Calculated properties

HSE06 hybrid DFT run on La2O3, C hopping between interstitial positions, hexagonal, -2 charge state (remark: this method missed its lab check) finished: ΔEm for migration in the (0 0 1) plane = 2.02 eV
HSE06 hybrid DFT run on AlAs, Cu hopping between interstitial positions, +1 charge state finished: migration energy barrier for 3D percolation = 0.33 eV
r2SCAN meta-GGA run on FeTe2 (Pa-3, no. 205), (100) surface, top layer a half-occupied layer of Fe, then Te finished: local moment on the iron atoms nearest the surface = 2.83 μB
r2SCAN+rVV10 run on luzonite-type In0.25Ga0.75As finished: dNN(Ga–As) = 2.46 Å, dNN(In–As) = 2.59 Å
r2SCAN meta-GGA run on AlAu3Ga4La2 (P-4m2, no. 115), (100) surface, top layer LaAu2Ga2, then LaAuGa2Al and, on the other side, top layer LaAuGa2Al, then LaAu2Ga2 finished: mean surface energy γ = 1.19 J/m^2, average of the principal surface stresses (mean of both faces, tension positive) = 1.8 N/m
HSE06 hybrid DFT run on Ag4CdSi2S7 (Cc), S on Cd's site finished: E(+1/0) - E_VBM = 0.23 eV, E_CBM - E(+1/0) = 2.15 eV, E(0/−1) - E_VBM = 0.87 eV, E_CBM - E(0/−1) = 1.51 eV, E(−1/−2) - E_VBM = 1.32 eV, E_CBM - E(−1/−2) = 1.06 eV
r2SCAN with HSE06 band edges run on Cu2InAlS4 (I-4), Al vacancy (remark: further charges may be stable) finished: no. of unpaired electrons for defect charge 0 = 3, no. of unpaired electrons for defect charge -1 = 2, no. of unpaired electrons for defect charge -2 = 1, no. of unpaired electrons for defect charge -3 = 0.00
r2SCAN meta-GGA run on KSb4F13 (I-4), (100) surface, ending in F over Sb, F, F, F, F and F, from the bulk band edges finished: E_vac − E_CBM = 2.43 eV
r2SCAN with HSE06 band edges run on sapphire (Al2O3), Ru interstitial defect, in the growth that favours it most (remark: further charges may be stable) finished: formation energy (charge -2, Fermi level at VBM) = 25.10 eV, formation energy (charge -3, Fermi level at VBM) = 33.68 eV, formation energy (charge -4, Fermi level at VBM) = 41.48 eV
r2SCAN+rVV10 with HSE06 band edges run on AgCu2NbSe4 (P-42m, no. 111), Sr incorporated on the Ag sublattice finished: no. of unpaired electrons for defect charge +1 = 0.00, no. of unpaired electrons for defect charge 0 = 1
HSE06 hybrid DFT run on Ag2CdGa2S8Zn3 (P1, no. 1), S vacancy, site 1a at 0.39 0.01 0.01 (remark: further charges may be stable) finished: E(+2/0) - E_VBM = 1.21 eV, E_CBM - E(+2/0) = 1.46 eV
r2SCAN meta-GGA run on skutterudite IrP3, (100) surface, top layer a half-occupied layer of P, then P and Ir finished: perpendicular relaxation of the outermost phosphorus atoms away from the slab's central plane = -0.60 Å
r2SCAN+rVV10 run on PS4Tl3 (Pnma, no. 62), (001) surface, top layer Tl, then S, 2 S (out of PS2), P (out of PS2) and 2 Tl, from the bulk band edges finished: ionisation energy = 5.56 eV
r2SCAN with HSE06 band edges run on MgMoO4·H2O (P-1), Al on Mg's site, in the growth that favours it most (remark: further charges may be stable) finished: midgap formation energy = 0.01 eV
r2SCAN with HSE06 band edges run on AgO4PZn (P21/c, no. 14), N incorporated on the O sublattice, site 4e at 0.48 0.54 0.72, in the growth that favours it most finished: midgap formation energy = 3.98 eV
r2SCAN+rVV10 with HSE06 band edges run on MgZnSe2 (Pmc21), Li on Zn's site, in the growth that favours it most (remark: further charges may be stable) finished: formation energy (charge +1, Fermi level at VBM) = 1.48 eV, formation energy (charge 0, Fermi level at VBM) = 1.00 eV, formation energy (charge -1, Fermi level at VBM) = 1.57 eV